We ran band alignment (HSE06, as a correction to r²SCAN+rVV10) on the (110) surface of zinc-blende MgSe (space group F-43m) and found that its HSE06 driving force for photocatalytic H₂ evolution at pH 7 is 0.81 eV, its HSE06 driving force for water oxidation at pH 7 is 1.63 eV and its HSE06 limiting driving force for water splitting at pH 7 on the most stable surface is 0.81 eV.

We ran r²SCAN+rVV10 on Ag3GeTe4 (space group I-42m) and found that its bulk modulus is 49 GPa.

When Ge1 Mn2 Pt5 (space group Pbam) is calculated with r²SCAN, the bulk modulus is 205 GPa.

When Al24 O48 Se3 Sr16 Te1 (space group F-43m) is calculated with r²SCAN, the computed bandgap energy is 3.35 eV.